Simulation summary

GaLuO3 [Cm, no. 8] by vdW-DF-cx (remark: doubtful: the cells may differ in a second way, such as a distortion that only some of them made, so their differences needn't come from the stated change) → conduction-band effective mass 0.32 m_e
ordered W0.5Mo0.5O3 [Amm2, no. 38], shear strain of +3.38% between the [010] and [001] directions by vdW-DF-C09 (remark: doubtful) → conduction-band effective mass 0.35 m_e
ordered K0.5Na2Li0.5Sb [R-3m, no. 166] by SevenNet-0+D3(BJ) (machine-learned potential) → Hill-averaged shear modulus GH 8.59 GPa, modulus of elasticity (Hill average) 22.58 GPa, elastic stiffness coefficient c11 37.29 GPa, elastic stiffness coefficient c12 18.25 GPa, elastic stiffness coefficient c13 11.91 GPa, elastic stiffness coefficient c33 28.22 GPa
ScGaO3 [R3c, no. 161], same cell size and shape as ScAlO3 by DFT-HSE06 → calculated min. direct gap 6.678 eV
SiPb [I-4m2, no. 119], same cell size and shape as SiSn by DFT-PBEsol → electronic density of states near the Fermi level (within about 0.2 eV) 0.401 states/eV per atom, ⟨vF⟩ 13.01 10⁵ m/s
hcp metallic lead [P6_3/mmc, no. 194] by PBE+rVV10L (remark: without LO-TO splitting) → highest phonon wavenumber at q = 0 (without LO–TO splitting) 72 cm^-1
ordered GaP0.5As0.5 [P3m1, no. 156] by DFT-PBEsol → Hill-averaged shear modulus GH 47.33 GPa, modulus of elasticity (Hill average) 117.8 GPa, elastic stiffness coefficient c11 146.5 GPa, elastic stiffness coefficient c12 48.98 GPa, elastic stiffness coefficient c13 32.34 GPa
SbNbSe2Te2 [P-6m2, no. 187] by PBE+D3(BJ) → volumetric mass density 7.177 g cm⁻³, average nearest-neighbor distance ⟨dNN⟩ 2.836 Å, lattice parameter along the a axis 3.486 Å, lattice parameter c 13.80 Å, avg. NN distance at the Sb site (6 neighbors) 3.068 Å
SnGe2O6 [C222, no. 21] by PBEsol+D3(BJ) (remark: doubtful) → hole effective mass (harmonic mean over directions) 3.249 m_e
YNbC2 [R-3m, no. 166] by PET-OMat-S (machine-learned potential) → bulk modulus K 195 GPa
Ca3FeN3 [P63/m] by DFT-PBEsol → electronic density of states near the Fermi level (within about 0.4 eV) 0.316 states/eV per atom, maximum local spin moment 1.701 μ_B
CoPdSi2 [P2_1, no. 4] by SCAN (remark: doubtful: it includes the strain energy of another functional's geometry) → ΔEf -0.4 eV atom⁻¹